Computed values

Q: What does DD-PBE0 on HSE06 geometries give for arsenic incorporated on the silicon sublattice complexed with fluorine at an interstitial site (As_Si–F_i) in low quartz (SiO2) (charge -1, spin 1/2, about C1 symmetry, nucleus: O with 1 Si at 1.59 Å and 1 As at 1.85 Å, 1.85 Å from the atom with the most spin) (remark: this charge is never the stable one)?
A: The isotropic hyperfine interaction with the oxygen-17 nucleus is -82.0 MHz, the anisotropic ¹⁷O hyperfine coupling constant b (A∥ = a + 2b) is -27.7 MHz and the local spin population from Voronoi analysis is 0.158 electrons.

Task: estimate the r²SCAN on HSE06 geometries result for tantalum incorporated on the hafnium sublattice (TaHf) in monoclinic HfO2 (P2_1/c, No. 14) (charge 0, spin 1/2, about C1 symmetry, nucleus: O with 1 Ta at 2.15 Å and 3 Hf at 2.15 to 2.24 Å, 2.15 Å from the atom with the most spin) (remark: in a test radical the isotropic part was over 25% off the all-electron value).
Answer: isotropic hyperfine interaction with the oxygen-17 nucleus -2.62 MHz and anisotropic ¹⁷O hyperfine coupling constant b (A∥ = a + 2b) -3.65 MHz